Compound  Symmetry  Theory  Result
MgSe2  No. 12  r²SCAN+rVV10  electron DOS effective mass 0.14 m_e; electron effective density of states (Nc) at 300 K 1.4e+18 per cm³; splitting between the lowest and second-lowest conduction bands 2.84 eV; hole eff. mass 0.28 m_e; hole density-of-states effective mass 0.94 m_e; Nv at 300 K 2.3e+19 per cm³
Hf5NSn3  No. 193  DFT-r2SCAN  volume-specific absorption cross-section σ_abs/V of a small sphere in H₂O (400–700 nm) 12 μm²/μm³; volume-specific absorption cross-section σ_abs/V of a small sphere in H₂O (700–1350 nm) 5.3 μm²/μm³